Computed values

## Mn1 N2 Sc6 Zn1 in R32
HSE results
near-Fermi-level density of states (DOS, window half-width ≈ 0.2 eV): 0.273 states/eV per atom
DOS spin polarization near E_F: -41.73 %
maximum atom-resolved spin moment: 4.423 μ_B